DFT results

formula  system  method  remark  bond dissociation energy at 0 K [eV]
gas-phase InCl$_2$(NH$_2$) fragmenting into InCl(NH$_2$) and atomic chlorine  -  B2GP-PLYP-D3(BJ)//ωB97X-D3(BJ)  not checked against measurements  3.79
gas-phase dissociation TeMe(NCO) → Te(NCO) + CH3  -  r2SCAN-D4//ωB97X-D3(BJ)  not checked against measurements  2.05
gas-phase dissociation Sc(MeCp) → Sc + MeCp  -  r2SCAN-D4//ωB97X-D3(BJ)  not checked against measurements  3.84
gas-phase dissociation nacnac → CH3NC(CH3)CHCCH3 + NMe  parent molecule: the neutral radical of the N,N'-dimethyl-2,4-pentanediiminato ligand  r2SCAN-D4//ωB97X-D3(BJ)  not checked against measurements  3.94
ZrI → Zr + I (gas phase)  -  ωB97M-V//ωB97X-D3(BJ)  not checked against measurements; includes a large, rough spin-orbit shift; a ground state's spin is unsure; an atom's spin-orbit lowering may be too small  3.12
the gas-phase dissociation PbMe4 → PbMe3 + CH3  -  CCSD(T)//ωB97X-D3(BJ)  not checked against measurements  2.48
removal of NH$_3$ from gaseous BCl$_3$(NH$_3$) to leave BCl$_3$  -  PBE0-D3(BJ)//ωB97X-D3(BJ)  not checked against measurements  1.04
gas-phase dissociation P(NMe2)2 → P(NMe2) + NMe2  -  CCSD(T)//ωB97X-D3(BJ)  not checked against measurements; spin-contaminated  2.76
RhCl2 + Br channel of gas-phase RhCl2Br dissociation  -  CCSD(T)//ωB97X-D3(BJ)  not checked against measurements; a ground state's spin is unsure  1.65
gas-phase dissociation SrCp2 → SrCp + Cp  -  ωB97M-V//ωB97X-D3(BJ)  not checked against measurements  3.90
the gas-phase dissociation VBr → V + Br  -  PBE0-D3(BJ)//ωB97X-D3(BJ)  not checked against measurements; includes a large, rough spin-orbit shift; a ground state's spin is unsure  4.09
gas-phase dissociation Cu(NMe2) → Cu + NMe2  -  PBE0-D3(BJ)//ωB97X-D3(BJ)  not checked against measurements  1.70